Relaxed structures from a DFT study of CH4 adsorbed on Al/Co-terminated CoAl(110) precovered with 4.4 AlCl per nm²

They can include metastable forms and reference structures, such as a clean host or a free molecule. Learned potentials proposed many of the starting structures, and made any amorphous part.

A slab (Al36CCl4Co32H4), relaxed in rev-vdW-DF2 with the first 32 atoms held:
77
Lattice="9.8332 0 0 -3.2777 9.2708 0 0 0 25" pbc="T T F"
Al 0 0 6
Co 2.458 0 6
Al 4.917 0 6
Co 7.375 0 6
Co -0.819 2.318 6
Al 1.639 2.318 6
Co 4.097 2.318 6
Al 6.555 2.318 6
Al -1.639 4.635 6
Co 0.819 4.635 6
Al 3.278 4.635 6
Co 5.736 4.635 6
Co -2.458 6.953 6
Al 0 6.953 6
Co 2.458 6.953 6
Al 4.917 6.953 6
Co 0.819 1.159 8.007
Al 3.278 1.159 8.007
Co 5.736 1.159 8.007
Al 8.194 1.159 8.007
Al 0 3.477 8.007
Co 2.458 3.477 8.007
Al 4.917 3.477 8.007
Co 7.375 3.477 8.007
Co -0.819 5.794 8.007
Al 1.639 5.794 8.007
Co 4.097 5.794 8.007
Al 6.555 5.794 8.007
Al -1.639 8.112 8.007
Co 0.819 8.112 8.007
Al 3.278 8.112 8.007
Co 5.736 8.112 8.007
Al 9.825 0.014 10.012
Co -0.82 2.318 10.011
Al 1.623 2.321 10.012
Co 4.097 2.317 9.995
Al 6.572 2.315 10.014
Al -1.63 4.621 10.014
Co 0.825 4.643 9.995
Al 3.295 4.636 10.019
Co 5.732 4.638 10.019
Al 4.922 6.937 10.019
Co -2.458 6.954 9.995
Al -0.005 6.969 10.018
Co 2.459 6.953 10.014
Co -0.815 9.268 10.018
Al 1.622 9.27 10.018
Co 4.092 9.263 9.995
Co 5.721 1.13 11.953
Co 0.776 1.19 11.953
Co 7.416 3.447 11.962
Co 2.472 3.504 11.954
Co -0.797 5.818 11.953
Al 1.641 5.797 12.005
Al 3.276 8.108 12.005
Co 5.715 8.09 11.955
Al 3.215 1.224 12.076
Al 4.974 3.409 12.072
Co 4.13 5.771 12.141
Al 6.639 5.762 12.071
Al -1.721 8.15 12.076
Co 0.788 8.134 12.135
Al 8.164 1.115 12.193
Al 0.031 3.519 12.193
Al 5.015 0.181 13.913
Al 3.178 4.452 13.916
Al -0.139 6.8 13.913
Al 5.057 7.108 13.916
H 7.174 3.634 14.685
C 7.102 3.667 15.785
Cl 5.144 0.358 15.997
Cl 3.014 4.246 15.996
Cl -0.267 6.622 15.997
Cl 5.204 7.324 15.996
H 6.135 3.256 16.1
H 7.197 4.705 16.125
H 7.913 3.064 16.212

A slab (Al36CCl4Co32H4), relaxed in rev-vdW-DF2 with the first 32 atoms held:
77
Lattice="9.8332 0 0 -3.2777 9.2708 0 0 0 25" pbc="T T F"
Al 0 0 6
Co 2.458 0 6
Al 4.917 0 6
Co 7.375 0 6
Co -0.819 2.318 6
Al 1.639 2.318 6
Co 4.097 2.318 6
Al 6.555 2.318 6
Al -1.639 4.635 6
Co 0.819 4.635 6
Al 3.278 4.635 6
Co 5.736 4.635 6
Co -2.458 6.953 6
Al 0 6.953 6
Co 2.458 6.953 6
Al 4.917 6.953 6
Co 0.819 1.159 8.007
Al 3.278 1.159 8.007
Co 5.736 1.159 8.007
Al 8.194 1.159 8.007
Al 0 3.477 8.007
Co 2.458 3.477 8.007
Al 4.917 3.477 8.007
Co 7.375 3.477 8.007
Co -0.819 5.794 8.007
Al 1.639 5.794 8.007
Co 4.097 5.794 8.007
Al 6.555 5.794 8.007
Al -1.639 8.112 8.007
Co 0.819 8.112 8.007
Al 3.278 8.112 8.007
Co 5.736 8.112 8.007
Al 9.825 0.014 10.012
Co -0.82 2.318 10.011
Al 1.623 2.321 10.012
Co 4.097 2.317 9.995
Al 6.572 2.314 10.014
Al -1.631 4.621 10.014
Co 0.825 4.643 9.995
Al 3.295 4.636 10.019
Co 5.732 4.638 10.019
Al 4.921 6.937 10.019
Co -2.458 6.954 9.995
Al -0.005 6.969 10.018
Co 2.459 6.953 10.014
Co -0.816 9.268 10.018
Al 1.622 9.27 10.018
Co 4.092 9.263 9.995
Co 5.721 1.13 11.954
Co 0.776 1.19 11.953
Co 7.416 3.447 11.962
Co 2.472 3.504 11.955
Co -0.798 5.817 11.952
Al 1.642 5.797 12.005
Al 3.275 8.109 12.005
Co 5.715 8.09 11.954
Al 3.214 1.224 12.076
Al 4.975 3.409 12.071
Co 4.13 5.772 12.141
Al 6.638 5.763 12.072
Al -1.721 8.15 12.076
Co 0.788 8.133 12.135
Al 8.164 1.115 12.194
Al 0.031 3.519 12.193
Al 5.012 0.181 13.914
Al 3.181 4.451 13.917
Al -0.138 6.797 13.912
Al 5.054 7.111 13.915
H 7.2 3.666 14.691
C 7.128 3.696 15.791
Cl 5.117 0.36 15.999
Cl 3.039 4.237 15.997
Cl -0.262 6.601 15.995
Cl 5.18 7.35 15.995
H 6.24 3.14 16.113
H 7.059 4.738 16.124
H 8.028 3.234 16.217

A slab (Al36CCl4Co32H4), relaxed in rev-vdW-DF2 with the first 32 atoms held:
77
Lattice="9.8332 0 0 -3.2777 9.2708 0 0 0 25" pbc="T T F"
Al 0 0 6
Co 2.458 0 6
Al 4.917 0 6
Co 7.375 0 6
Co -0.819 2.318 6
Al 1.639 2.318 6
Co 4.097 2.318 6
Al 6.555 2.318 6
Al -1.639 4.635 6
Co 0.819 4.635 6
Al 3.278 4.635 6
Co 5.736 4.635 6
Co -2.458 6.953 6
Al 0 6.953 6
Co 2.458 6.953 6
Al 4.917 6.953 6
Co 0.819 1.159 8.007
Al 3.278 1.159 8.007
Co 5.736 1.159 8.007
Al 8.194 1.159 8.007
Al 0 3.477 8.007
Co 2.458 3.477 8.007
Al 4.917 3.477 8.007
Co 7.375 3.477 8.007
Co -0.819 5.794 8.007
Al 1.639 5.794 8.007
Co 4.097 5.794 8.007
Al 6.555 5.794 8.007
Al -1.639 8.112 8.007
Co 0.819 8.112 8.007
Al 3.278 8.112 8.007
Co 5.736 8.112 8.007
Al -0.003 0.016 10.02
Al 4.935 0 10.011
Co 7.383 0.001 10
Co -0.817 2.32 10.007
Al 1.642 2.301 10.02
Co 4.088 2.316 10
Al 6.537 2.318 10.011
Co 0.816 4.634 10.007
Al 3.296 4.636 10.013
Co 5.744 4.637 10.003
Al -1.642 4.652 10.022
Al 0.004 6.937 10.022
Co -2.454 6.955 10.008
Co 2.451 6.951 10.003
Al 4.899 6.953 10.013
Co -0.822 9.269 10.008
Co 5.736 1.159 11.944
Co 2.475 3.431 11.963
Al 0.001 3.476 12.002
Co 7.356 3.522 11.964
Co 4.098 5.794 11.953
Al -1.639 8.113 12.005
Co 0.838 8.067 11.965
Co 5.72 8.157 11.963
Al 3.336 1.091 12.08
Co 0.819 1.159 12.128
Al 8.135 1.227 12.079
Al 1.695 5.725 12.079
Co -0.819 5.794 12.134
Al 6.502 5.862 12.079
Al 4.916 3.472 12.177
Al 3.279 8.116 12.178
Al 1.766 2.462 13.916
Al 8.074 4.481 13.918
Al 0.127 7.102 13.918
Al 6.425 9.129 13.916
H 4.24 5.802 14.693
C 4.268 5.582 15.773
H 4.491 4.518 15.922
Cl 1.898 2.65 15.999
Cl 8.006 4.209 15.996
Cl 0.244 7.347 15.998
Cl 6.283 8.939 15.999
H 3.29 5.815 16.212
H 5.044 6.196 16.245

A slab (Al36CCl4Co32H4), relaxed in rev-vdW-DF2 with the first 32 atoms held:
77
Lattice="9.8332 0 0 -3.2777 9.2708 0 0 0 25" pbc="T T F"
Al 0 0 6
Co 2.458 0 6
Al 4.917 0 6
Co 7.375 0 6
Co -0.819 2.318 6
Al 1.639 2.318 6
Co 4.097 2.318 6
Al 6.555 2.318 6
Al -1.639 4.635 6
Co 0.819 4.635 6
Al 3.278 4.635 6
Co 5.736 4.635 6
Co -2.458 6.953 6
Al 0 6.953 6
Co 2.458 6.953 6
Al 4.917 6.953 6
Co 0.819 1.159 8.007
Al 3.278 1.159 8.007
Co 5.736 1.159 8.007
Al 8.194 1.159 8.007
Al 0 3.477 8.007
Co 2.458 3.477 8.007
Al 4.917 3.477 8.007
Co 7.375 3.477 8.007
Co -0.819 5.794 8.007
Al 1.639 5.794 8.007
Co 4.097 5.794 8.007
Al 6.555 5.794 8.007
Al -1.639 8.112 8.007
Co 0.819 8.112 8.007
Al 3.278 8.112 8.007
Co 5.736 8.112 8.007
Al 4.908 0.015 10.014
Al 9.816 -0.001 10.019
Co -0.819 2.318 9.995
Al 1.655 2.314 10.012
Co 4.098 2.317 10.011
Al 6.539 2.321 10.014
Al -1.622 4.636 10.018
Co 0.815 4.638 10.018
Al 3.286 4.621 10.012
Co 5.741 4.643 9.995
Al 0.004 6.937 10.018
Co -2.459 6.954 10.014
Co 2.458 6.952 9.995
Al 4.912 6.969 10.019
Co -0.825 9.263 9.995
Co 4.101 9.268 10.019
Co 0.805 1.132 11.954
Co 5.694 1.188 11.962
Co 2.502 3.446 11.953
Co 7.39 3.505 11.953
Co 4.118 5.816 11.954
Al 6.558 5.798 12.005
Al -1.642 8.109 12.005
Co 0.797 8.088 11.952
Al 8.136 1.227 12.071
Al 0.063 3.411 12.076
Co -0.788 5.773 12.134
Al 1.721 5.756 12.076
Al 3.195 8.143 12.071
Co 5.703 8.135 12.141
Al 3.246 1.116 12.193
Al 4.947 3.52 12.194
Al 0.098 0.184 13.916
Al 8.097 4.455 13.913
Al 4.777 6.798 13.916
Al 0.138 7.108 13.912
H 5.902 0.966 14.664
C 5.985 0.959 15.764
Cl 0.246 0.399 15.996
Cl 7.976 4.277 15.998
Cl 4.638 6.574 15.996
Cl 0.259 7.296 15.996
H 6.924 1.439 16.062
H 2.683 9.195 16.124
H 5.137 1.514 16.186

A slab (Al36CCl4Co32H4), relaxed in rev-vdW-DF2 with the first 32 atoms held:
77
Lattice="9.8332 0 0 -3.2777 9.2708 0 0 0 25" pbc="T T F"
Al 0 0 6
Co 2.458 0 6
Al 4.917 0 6
Co 7.375 0 6
Co -0.819 2.318 6
Al 1.639 2.318 6
Co 4.097 2.318 6
Al 6.555 2.318 6
Al -1.639 4.635 6
Co 0.819 4.635 6
Al 3.278 4.635 6
Co 5.736 4.635 6
Co -2.458 6.953 6
Al 0 6.953 6
Co 2.458 6.953 6
Al 4.917 6.953 6
Co 0.819 1.159 8.007
Al 3.278 1.159 8.007
Co 5.736 1.159 8.007
Al 8.194 1.159 8.007
Al 0 3.477 8.007
Co 2.458 3.477 8.007
Al 4.917 3.477 8.007
Co 7.375 3.477 8.007
Co -0.819 5.794 8.007
Al 1.639 5.794 8.007
Co 4.097 5.794 8.007
Al 6.555 5.794 8.007
Al -1.639 8.112 8.007
Co 0.819 8.112 8.007
Al 3.278 8.112 8.007
Co 5.736 8.112 8.007
Co 2.464 0.008 9.995
Al 4.933 0.001 10.019
Co 7.371 0.003 10.019
Co -0.819 2.318 9.995
Al 1.634 2.334 10.018
Co 4.098 2.317 10.014
Al 6.56 2.302 10.019
Co 0.823 4.633 10.018
Al 3.261 4.634 10.018
Co 5.73 4.628 9.995
Al 8.186 4.649 10.012
Co -2.459 6.954 10.011
Al -0.016 6.957 10.012
Co 2.458 6.953 9.995
Al 4.933 6.95 10.014
Al -3.269 9.257 10.014
Co 0.841 1.183 11.953
Al 3.28 1.162 12.005
Al 4.914 3.473 12.005
Co 7.354 3.455 11.954
Co -0.863 5.825 11.953
Co 4.082 5.766 11.953
Co 0.833 8.139 11.954
Co 5.777 8.083 11.962
Co 5.768 1.136 12.141
Al 8.277 1.127 12.072
Al -0.083 3.515 12.076
Co 2.427 3.499 12.134
Al 1.576 5.859 12.076
Al 3.335 8.044 12.072
Al 6.525 5.75 12.193
Al -1.608 8.155 12.193
Al 1.5 2.166 13.913
Al 6.695 2.473 13.916
Al 3.376 4.817 13.912
Al 1.538 9.088 13.916
H 5.51 8.243 14.675
C 5.45 8.302 15.775
Cl 1.371 1.992 15.997
Cl 6.838 2.69 15.996
Cl 3.505 4.999 15.996
Cl 1.37 8.884 15.995
H 8.842 0.075 16.09
H 4.48 7.913 16.107
H 6.256 7.695 16.206
